Simulation summary

With DFT (PBE), we obtain for a (100)-oriented film of PtSi (~11 Å thick, outermost Si replaced by Al) a work function of 4.25 eV.